Computed values

Crystal & Symmetry & System & Theory & Remark & Result \\
\hline
SrFeSO$_2$ & No. 123 & - & DFT (PBEsol) & - & electronic density of states near the Fermi level (within about 0.2 eV) 0.332 states/eV per atom; DOS spin polarization near E$_F$ -41.44 %; maximum site-projected spin moment 2.741 μ_B \\
Cr3Si-type V$_3$Ge & - & -4.5% biaxial strain in the (001) plane & r2SCAN meta-GGA & - & electronic density of states near the Fermi level (within about 0.2 eV) 0.935 states/eV per atom; elastic strain energy 59.15 meV/atom; mean in-plane normal stress in the tension-positive convention -18.10 GPa \\
WMo & Cmmm & +0.8% uniaxial strain along [001] & LDA (VWN) & - & electronic density of states near the Fermi level (within about 0.2 eV) 0.565 states/eV per atom; mean Fermi speed 7.615 10⁵ m/s \\
WC-type HfN & - & - & MS2 & - & electronic density of states near the Fermi level (within about 0.2 eV) 0.745 states/eV per atom; mean Fermi speed 3.503 10⁵ m/s; energy relative to the rock-salt phase 392.1 meV/atom \\
Al$_2$B$_2$N$_3$P & No. 187 & - & r²SCAN+rVV10 & doubtful & electronic density of states near the Fermi level (within about 0.2 eV) 0.091 states/eV per atom \\
ZrPtGe$_2$ & No. 31 & - & PBEsol+SOC & - & electronic density of states near the Fermi level (within about 0.2 eV) 0.415 states/eV per atom \\
MgInGa & I-4m2 & - & PBE+D3(BJ) & - & electronic density of states near the Fermi level (within about 0.2 eV) 0.440 states/eV per atom; mean Fermi speed 12.32 10⁵ m/s \\
Ba$_2$HfZrAs$_4$ & No. 99 & - & DFT (PBE) & - & electronic density of states near the Fermi level (within about 0.2 eV) 0.066 states/eV per atom \\
V$_2$CN & No. 166 & - & r2SCAN meta-GGA & - & electronic density of states near the Fermi level (within about 0.2 eV) 0.514 states/eV per atom; mean Fermi speed 3.953 10⁵ m/s \\
Ge$_2$SiC & No. 8 & - & DFT (PBE) & - & electronic density of states near the Fermi level (within about 0.2 eV) 0.190 states/eV per atom \\
B1-MoN & - & - & r2SCAN meta-GGA & - & electronic density of states near the Fermi level (within about 0.2 eV) 0.842 states/eV per atom \\
VSnHfSe$_6$ & No. 156 & on the lattice of VSnPtSe6 & DFT-LDA & - & electronic density of states near the Fermi level (within about 0.2 eV) 0.377 states/eV per atom; DOS spin polarization near E$_F$ 67.63 %; maximum site-projected spin moment 1.264 μ_B \\
BaNbAg$_2$Sb$_4$ & No. 99 & - & DFT (PBEsol) & - & electronic density of states near the Fermi level (within about 0.2 eV) 0.400 states/eV per atom \\
ZnTiO3 & Pm-3m & at 3 GPa & WC & doubtful & electronic density of states near the Fermi level (within about 0.2 eV) 0.120 states/eV per atom \\
NiAs-type NbS & No. 194 & - & DFT (PBEsol) & - & electronic density of states near the Fermi level (within about 0.2 eV) 0.652 states/eV per atom; mean Fermi speed 5.221 10⁵ m/s \\
CuO & No. 131 & +1.5% biaxial strain in the (001) plane & vdW-DF-cx & - & electronic density of states near the Fermi level (within about 0.2 eV) 0.531 states/eV per atom; mean Fermi speed 3.113 10⁵ m/s; elastic strain energy 2.478 meV/atom; mean in-plane normal stress in the tension-positive convention 2.677 GPa \\
Pt$_2$PdNiSi$_4$ & No. 6 & -0.5% biaxial strain in the (010) plane & DFT-LDA & - & electronic density of states near the Fermi level (within about 0.2 eV) 0.258 states/eV per atom; elastic strain energy 0.508 meV/atom; mean in-plane normal stress in the tension-positive convention -1.288 GPa \\
CaTiFe$_4$ & No. 216 & - & DFT (PBEsol) & doubtful & electronic density of states near the Fermi level (within about 0.2 eV) 0.725 states/eV per atom; DOS spin polarization near E$_F$ 19.72 %; maximum site-projected spin moment 1.707 μ_B \\
WFe2Al & Fm-3m & - & DFT (PBE) & not the ground state & electronic density of states near the Fermi level (within about 0.2 eV) 0.807 states/eV per atom; mean Fermi speed 1.827 10⁵ m/s; DOS spin polarization near E$_F$ 89.04 %; maximum site-projected spin moment 0.544 μ_B \\
ScBN$_2$ & No. 187 & - & rev-vdW-DF2 & - & electronic density of states near the Fermi level (within about 0.2 eV) 0.454 states/eV per atom; mean Fermi speed 1.790 10⁵ m/s \\
BiVS$_2$Se$_2$ & No. 156 & - & r²SCAN+rVV10 & - & electronic density of states near the Fermi level (within about 0.2 eV) 0.377 states/eV per atom; DOS spin polarization near E$_F$ 26.57 %; maximum site-projected spin moment 1.075 μ_B \\
Ti$_2$Te$_3$S & - & two-dimensional crystal, on the lattice of Mo2Te3S & DFT-LDA & - & electronic density of states near the Fermi level (within about 0.2 eV) 0.839 states/eV per atom \\
TaW & No. 65 & -3% uniaxial strain along [010] & PBEsol+SOC & - & electronic density of states near the Fermi level (within about 0.2 eV) 0.745 states/eV per atom; mean Fermi speed 6.277 10⁵ m/s \\
Hf$_2$AlN$_3$ & No. 71 & at 12 GPa & revTPSS & - & electronic density of states near the Fermi level (within about 0.2 eV) 0.213 states/eV per atom \\
Sn & No. 221 & at 8 GPa & WC & - & electronic density of states near the Fermi level (within about 0.2 eV) 0.495 states/eV per atom; mean Fermi speed 13.99 10⁵ m/s \\
Hf$_2$W$_2$NbN$_5$ & No. 8 & - & DFT (PBE) & - & electronic density of states near the Fermi level (within about 0.2 eV) 0.300 states/eV per atom \\
Ni$_3$Sn$_2$Sb$_2$ & No. 12 & -2% biaxial strain in the (100) plane & DFT (PBEsol) & - & electronic density of states near the Fermi level (within about 0.2 eV) 0.423 states/eV per atom; elastic strain energy 8.115 meV/atom; mean in-plane normal stress in the tension-positive convention -3.625 GPa \\
Sn$_2$CGe & No. 115 & at 2 GPa & revPBE & - & electronic density of states near the Fermi level (within about 0.2 eV) 0.157 states/eV per atom; mean Fermi speed 3.801 10⁵ m/s \\
Sc$_3$GaC & No. 221 & - & SCAN & doubtful & electronic density of states near the Fermi level (within about 0.2 eV) 0.117 states/eV per atom \\
PdAuBi$_8$ & No. 21 & -2.25% uniaxial strain along [010], other dimensions held & DFT (PBEsol) & - & electronic density of states near the Fermi level (within about 0.2 eV) 0.563 states/eV per atom; elastic strain energy 4.034 meV/atom; applied uniaxial stress (σ > 0 for tension) -1.960 GPa \\
NbN & No. 194 & on the lattice of HfN & DFT (PBEsol) & - & electronic density of states near the Fermi level (within about 0.2 eV) 0.311 states/eV per atom \\
InFePBr & No. 99 & on the lattice of InScPBr & DFT-LDA & - & electronic density of states near the Fermi level (within about 0.2 eV) 1.174 states/eV per atom; mean Fermi speed 1.784 10⁵ m/s; DOS spin polarization near E$_F$ -24.21 %; maximum site-projected spin moment 3.040 μ_B \\